First-principles data

Task: estimate the HSE06 hybrid DFT result for BaV2F6 [P-31m] (remark: not the ground state).
Answer: cell volume per atom 16.4 Å3/atom

Task: estimate the HSEsol result for a (11-20) slab of hexagonal CaHg2 intermetallic [P6/mmm, hexagonal] (12.2 Å film) (remark: doubtful: it includes the strain energy of another functional's geometry).
Answer: surface formation energy 0.90 J/m^2